Computed values

compound; space group; method; density [g/cm³]; energy above competing phases [meV/atom]; cohesive energy [eV/atom]; states at Fermi level [per eV per atom]
LiNiSe2; P-3m1; r²SCAN+rVV10; 5.48; 67; 3.68; 0.38